- Cu(111) (clean surface), reaction HfCl4 → HfCl3* + Cl* at a full inhibitor layer of pyrrole (bound by pyrrole → C4H4N* + ½ H2; 4.0 per nm²), in-plane cell area 1.48 nm²: r2SCAN+rVV10 (remark: an unconfirmed saddle; the inhibitors move aside, over an unknown barrier) net Bader charge of the reacting Cu atom at the TS 0.13 e, net Bader charge of the reacting Hf atom at the TS 2.44 e, net Bader charge of the reacting Cl atom at the TS -0.60 e